Calculated properties

Crystal & Case & Theory & Remark & Adsorption energy of the intact molecule, negative when bound [eV] \\
\hline
wurtzite CoO(0001) with 5.7 bridging OH per nm² (a model of cobalt's native oxide) & HfI4 adsorbed, 1.40 nm² cell & rev-vdW-DF2//r²SCAN+rVV10 & not checked against measurements; includes a rearrangement of the surface; this method nearly closes the oxide's gap & -3.64 \\
hydroxylated monoclinic ZrO2(-111), with 4.5 bridging OH per nm², carrying the product of Mo(PhEt)2 → Mo(PhEt)* + PhEt & H2 adsorbed, simulation cell cross-section 1.33 nm² & rev-vdW-DF2//r²SCAN+rVV10 & not checked against measurements; the precursor's own reaction is doubtful & -0.21 \\
amorphous HfO2 with 6.7 OH per nm² & HfCl4 adsorbed on a full inhibitor layer of p-toluidine (bound by toluidine + OH* → C7H8N* + H2O; 4.2 per nm²), 1.19 nm² cell & ωB97M-V//r²SCAN+rVV10 & not checked against measurements; one patch of a glass that a learned potential made & -0.45 \\
bare (111) face of copper & H2O adsorbed on a full inhibitor layer of isopropanol (bound by iPrOH → C3H7O* + ½ H2; 3.4 per nm²), simulation cell cross-section 1.48 nm² & optB88-vdW//r²SCAN+rVV10 & r2SCAN+rVV10 missed its lab check on layers' densities and losses & -0.34 \\
OH-terminated wurtzite ZnO(0001) with a bridging hydroxyl density of 5.6 nm⁻² & MoO2Cl2 adsorbed on a full inhibitor layer of (dimethylamino)trimethylsilane (bound by SiMe3(NMe2) + H* → SiC3H9* + C2H7N; 2.8 per nm²), less one molecule per cell,, simulation cell cross-section 1.44 nm² & r²SCAN+rVV10 & not checked against measurements; includes a rearrangement of the surface; the polar slab has an unscreened field & -2.38 \\
clean c-TaN(100), distorted & tetrakis(dimethylamido)hafnium adsorbed on a full inhibitor layer of (dimethylamino)trimethylsilane (bound by SiMe3(NMe2) → SiC5H14N* + ½ H2; 1.9 per nm²), simulation cell cross-section 1.54 nm² & rev-vdW-DF2//r²SCAN+rVV10 & not checked against measurements; its electronic state is in doubt; the ideal slab's distortion is peculiar to this cell & -0.85 \\
TiN(111) with NH adsorbed at full coverage in the would-be N positions of the next layer & (cyclopentadienyl)tris(dimethylamido)hafnium adsorbed, simulation cell cross-section 0.93 nm² & r²SCAN+rVV10 & not checked against measurements & -0.94 \\
amorphous WO3 with 4.1 OH per nm² (a model of tungsten's native oxide) & H2 adsorbed on a full inhibitor layer of trimethoxy(propyl)silane (bound by Si(nPr)(OMe)3 + H* → SiC5H13O2* + CH4O; 2.0 per nm²), 1.46 nm² cell & r²SCAN+rVV10 & this method missed its lab check on layers' densities and losses; one patch of a glass that a learned potential made & -0.06 \\